Computed values

Within GGA-PBEsol, Sn6AuNi5 (space group #148) (at 12 gigapascals) is found to have a lowest optical phonon at the zone centre (negative if imaginary) of 69.51 cm⁻¹. Within LDA, InPO4 (space group #141) is found to have a lowest optical phonon at the zone centre (negative if imaginary) of 90.71 cm⁻¹. Al3P2As (space group Pmn21) was studied in GFN1-xTB (tight binding), where its lowest optical phonon at the zone centre (negative if imaginary) equals 59.90 cm⁻¹. Within sX-LDA, wurtzite CdTe (space group #186) is found to have a lowest optical phonon at the zone centre (negative if imaginary) of 29.65 cm⁻¹. Within SevenNet-l3i5+D3(BJ) (machine-learned potential), ZnV2O6 (space group Amm2) is found to have a lowest optical phonon at the zone centre (negative if imaginary) of 43.82 cm⁻¹. Within PET-OMat-S (machine-learned potential), BaCa2S3 (space group P-3m1) is found to have a lowest optical phonon at the zone centre (negative if imaginary) of 83.26 cm⁻¹. Within GGA-PBEsol, A15 V3Si (space group #223) (uniaxially strained by +1.6% along [111], zero transverse strain) is found to have a lowest optical phonon at the zone centre (negative if imaginary) of 120.4 cm⁻¹. SnPb5S2Te4 (space group #6) was studied in PET-OMAD-S (machine-learned potential), where its lowest optical phonon at the zone centre (negative if imaginary) equals 24.73 cm⁻¹. MgYNS (space group P4/mmm) was studied in GGA-PBEsol, where its lowest optical phonon at the zone centre (negative if imaginary) equals -236.2 cm⁻¹. SrLi4Sb2 (space group #166) (+4.5% shear deformation between [1-100] and [0001]) was studied in r²SCAN, where its lowest optical phonon at the zone centre (negative if imaginary) equals 66.55 cm⁻¹. Al2ScYN4 (space group #12) was studied in r²SCAN, where its lowest optical phonon at the zone centre (negative if imaginary) equals 183.9 cm⁻¹, its mean electronic relative permittivity equals 7.150 and its long-wavelength refractive index (mean over directions) equals 2.674. Within HSE06, AuAgCu2 (space group #10) is found to have a lowest optical phonon at the zone centre (negative if imaginary) of 41.79 cm⁻¹.